Calculated properties

Compound; Space group; Case; Functional; Remark; Result
the gas-phase dissociative electron attachment e⁻ + MnMe(CO)3 → MnMe(CO)2⁻ + CO; -; -; r2SCAN-D4//ωB97X-D3(BJ); "not checked against measurements; the double hybrid and the other functionals disagree; a ground state's spin is unsure"; 0 K thermochemical limit for the reaction 0.05 eV
the reaction cyclo[CH2CH2CH2CH2CH2CH]* → cyclo[CH2CH2CH2CH2CHCH]* + H* on Si-terminated hexagonal MoSi2(10-11); -; -; r2SCAN+rVV10//rev-vdW-DF2; not checked against measurements; surface reaction energy ΔE, each adsorbate in its own cell -0.26 eV
silicon-rich hydrogenated amorphous silicon nitride (SiN:H) with 13% H (modelled as Si52N56H16); -; reaction Si-Si + HF → Si-F + H-Si of one molecule with one Si-Si bond, at one 2.41 Å bond picked as typical, with the attacked Si bonded to 1 H, 2 N and 1 Si, and the leaving Si to 3 N and 1 Si at angles of 107°, 110° and 111° to the bond; r2SCAN on r2SCAN+rVV10 geometries; "not checked against measurements; the glass is a bond-switching model"; encounter complex energy relative to the infinitely separated molecule and glass 0.08 eV
gaseous MnBr(CO)5⁺; -; doublet, cation of: bromopentacarbonylmanganese; ωB97X-D3(BJ); a ground state's spin is unsure; largest carbon–manganese–carbon bond angle 174 °
GaInO4Zn; R3m, #160; antimony substitutional on gallium, charge-neutral defect, ordered configuration, averaged over crystal directions; HSE06 (partly with r2SCAN force constants) + T-matrix and Boltzmann transport; "the same calculation in r2SCAN missed its lab check; the real, disordered material conducts heat much less well"; "concentration of defects at which the phonon thermal conductivity at 300 K falls by 10% 1.2e+19 cm⁻³; concentration of defects at which the phonon thermal conductivity at 300 K falls by 50% 2.6e+20 cm⁻³"
GaSb; F-43m, #216; Bi substituting for Sb at the (110) antiphase boundary, charge state 0, relative to its bulk site; r2SCAN (VASP); not checked against measurements; "E_site at d = 1.2 Å from the fault center (neighbors: 3 Ga, 1 Sb) -0.070 eV; E_seg (3.2 Å from the fault midplane, coordinated by 4 Ga) -0.003 eV; E_seg (5.4 Å from the fault midplane, coordinated by 4 Ga) -0.003 eV"
(111)-oriented CoSi2 with a bare surface ending in the atomic planes Si, Co, Si; -; "surface Co atom (bonded to 7 Si, and to As of the adsorbate; 0.4 Å below the adsorbate-free surface's top heavy atom) beside intact adsorbed AsH3, at a coverage of 0.91/nm²"; RPBE ΔSCF on r2SCAN+rVV10 geometries; its lab check passed, but had no case like this; cobalt 2p3/2 core-electron binding energy shift (ΔCEBE) from the same level in the substrate -0.09 eV
heavily gallium-doped 3C-SiC (F-43m) with 1.56% carbon-site substitution (7.6×10²⁰ cm⁻³); -; neutral dopants in a periodic supercell, undoped r2SCAN lattice parameters, without SOC; LAK on r2SCAN geometries; not checked against measurements; "dopant-induced shift of the lowest split conduction-band-edge level in the minority spin channel -0.093 eV; minority-spin spectral weight of the lowest CBM sublevel 32 %; ΔE on doping, 2nd-lowest split CBM level (minority spin) 0.054 eV; minority-spin spectral weight of the second-lowest level of the split conduction band edge 66 %"
the reaction AlH(Me-amd)* → Al(Me-amd)* + H* on Al-terminated RuAl(100); -; Me-amd: N,N'-dimethylacetamidinate; rev-vdW-DF2; this method puts whole depositions too far uphill; surface reaction energy ΔE, each adsorbate in its own cell 0.44 eV
4H-CSi; P6_3mc, #186; oxygen substitutional on carbon, 4H polytype, charge 0, on the C site with 4 Si at 1.89 Å, atom: O with 2 Si at 1.68 Å, part of the defect; PBEsol ΔSCF on r2SCAN geometries; such values missed their lab check; O 1s core-level binding energy shift relative to substitutional O on the C site in charge state +2 -2.53 eV
freestanding (110)-oriented HfO2 thin film 8 cation layers thick, cut from the ferroelectric orthorhombic Pca2_1 phase; -; top and bottom surfaces each with 4 adsorbed H2O per 36 Å² cell, polar direction c; one-shot HSE06 on r2SCAN+rVV10 orbitals and geometries; "not checked against measurements; some molecules are loosely bound and turn easily; sensitive to the arrangement of H"; ionisation energy change ΔIE from the bare film (bulk band-edge reference, two-face average) 0.52 eV
non-crystalline In-Zn oxide of metal composition In:Zn = 1:1; -; "In atom (neighbours O at 2.11, 2.21, 2.22, 2.51 and 2.60 Å; nearest metal Zn at 3.08 Å; 1.88 Å from the defect) with the most spin in its sphere at an O vacancy (charge +1; the missing O was bonded to 4 In; nearest metals In at 1.9 Å, In at 2.2 Å, In at 2.7 Å, In at 2.7 Å and Zn at 3.1 Å)"; HSE06 on r2SCAN geometries; "not checked against measurements; a learned potential made the glass; it may ionize in a larger cell; this method's Ga and In couplings were 30 to 70% too small in two measured radicals; the isotropic part lacks core polarization; this form is never the stable one in HSE06"; "¹¹⁵In isotropic hyperfine coupling constant 3975 MHz; smallest-magnitude principal value of the ¹¹⁵In hyperfine tensor 3914 MHz; second-strongest principal hyperfine coupling to the indium-115 nucleus 3917 MHz; principal hyperfine parameter Aii of ¹¹⁵In (largest in magnitude) 4093 MHz"
polar orthorhombic (Pca21) Hf0.5Zr0.5O2 with Tb on 12.5% of the cation sites and compensating vacancies on 3.12% of the O sites; -; zero stress, single Hf14Zr14Tb4O62 SQS, single domain, axis 1 ∥ long axis, axis 3 ∥ P (fluorite reference); HSE06; "not checked against measurements; functionals disagree widely"; "piezoelectric coefficient d33 -0.5 pm/V; effective piezoelectric coefficient d33,f of a clamped film along c -1.20 pm/V"
isolated Mo atom on substrate-free single-layer h-BN with a 21.8° misorientation tilt boundary of pentagons and heptagons having homonuclear B-B bonds; -; -; r2SCAN+rVV10; "not checked against measurements; assumes that the spin changes freely"; "penetration barrier from above, relative to the landing site 3.15 eV; Eb(bottom→top) through the sheet, referenced to the landing site 2.98 eV"
the gas-phase dissociative ionization e⁻ + AlMe2(SiCl3) → AlMe(SiCl3) + CH3⁺ + 2 e⁻; -; -; B2GP-PLYP-D3(BJ)//ωB97X-D3(BJ); not checked against measurements; 0 K thermochemical limit for the reaction 13.16 eV
a-Si3N4 with an areal density of 4.3 per nm² for NH2 and 4.3 per nm² for NH; -; "bis(ethylcyclopentadienyl)ruthenium adsorbed on a full inhibitor layer of HCOOH (bound by HCOOH + NH2* → CHO2* + NH3; 4.3 per nm²), 1.16 nm² periodic slab model"; transition-state theory on r2SCAN+rVV10; "not checked against measurements; one patch of a glass that a learned potential made; the slab has a lower form; with estimated vibrations"; "Arrhenius activation energy for molecular desorption (250 °C) 0.98 eV; log10 of the attempt frequency for molecular desorption in s⁻¹ at 250 °C 18.2; lg(k_des/s⁻¹), molecular desorption, T = 150 °C 6.5; lg(k_des/s⁻¹), molecular desorption, T = 250 °C 8.8; lg(k_des/s⁻¹), molecular desorption, T = 350 °C 10.3"